First-principles data

Hg₂SeS (P2₁/m); rev-vdW-DF2; formation energy per atom -0.14 eV/atom
Li-Y compound LiY₃ (P6₃/mmc); HSE06; formation energy per atom 0.20 eV/atom